Computed values

r2SCAN+D4 gives monoclinic BaHBrCl (Pm) (remark: doubtful) a conduction-band effective mass of 0.61 m_0.
PET-MAD-S 1.6 (machine-learned potential) predicts that β-WB (Cmcm) (+1% uniaxial strain along [001], other dimensions held) (remark: without LO-TO splitting) has a highest phonon wavenumber at q = 0 (without LO–TO splitting) of 632 1/cm.
SOGGA gives Cd2MnO3 (P63mc) (remark: not the ground state) a net magnetic moment μ of 0.8 Bohr magnetons per atom.
HSE06 gives tetragonal MgWRh₂ (P4/mmm) (remark: doubtful: it includes the strain energy of another functional's geometry) a formation energy of -0.4 eV/atom.
PBE0+SOC predicts that rhombohedral ordered AlP₀.₄As₀.₆ (R3m) has a calculated band gap of 2.6 eV.
r2SCAN+SOC predicts that trigonal Na₂ThP₂ (P3̄m1) has a volume of 25 Å³ per atom.
PET-MAD-S 1.6 (machine-learned potential) predicts that monoclinic BeCdHgZnS₄ (Pm) has a lowest zone-center optical phonon frequency (negative if imaginary) of 32.86 1/cm.
r2SCAN+D4 gives monoclinic Sr₂SeS₂ (C2/m) a volume of 27 Å³ per atom.
r2SCAN predicts that Hg3Zn5S5Se3 (P3m1) (+2.4% biaxial strain in the (0001) plane, other dimensions held) has a mean distance to the closest neighbouring atom of 2.446 Å, a minimum first-shell distance around Se of 2.460 Å and a longest Se–neighbour distance in the first coordination sphere of 2.662 Å.
HSE06+BSE predicts that cubic ordered Mg₀.₂₅Zn₀.₇₅O (P4̄3m) (at p = 6 GPa) has an index of refraction at 589 nm (excitons included) of 2.094.
HSE06 predicts that tetragonal ScAuGaAl₄ (P4/mmm) (remark: without LO-TO splitting) has a highest phonon wavenumber at q = 0 (without LO–TO splitting) of 325 1/cm.
PET-OMAD-S (machine-learned potential) predicts that tetragonal Sn₂CuIn (P4/mmm) (remark: doubtful: it relaxed to a cell whose proportions differ from the given one's by over 8%) has an elastic stiffness constant C11 of 63.62 GPa, an elastic stiffness constant C12 of 65.22 GPa, an elastic stiffness constant C13 of 52.78 GPa, an elastic stiffness constant C33 of 62.76 GPa and an elastic stiffness constant C44 of 11.66 GPa.
PET-OMAD-S (machine-learned potential) predicts that cubic Sc₂AgSn (Fm3̄m) has a bulk elastic modulus of 81 GPa.
r2SCAN gives CsRbLi2Zn2O4 (C222) a highest Γ-point phonon frequency of the simulation cell of 561.9 1/cm and a ΔE_mix vs. I4̄m2 RbLiZnO₂ and I4̄m2 CsLiZnO₂ of 1.535 meV/atom.
SevenNet-l3i5 (machine-learned potential) predicts that Hf2Pt2ZnHg (C2/m) (+1.6% biaxial strain in the (001) plane) has a lowest zone-center optical phonon frequency (negative if imaginary) of 37.48 1/cm.
r2SCAN+SOC gives tetragonal ScGa₂Al₃ (P4̄m2) an average DOS within approximately ±0.2 eV of the Fermi level of 0.439 states/eV per atom.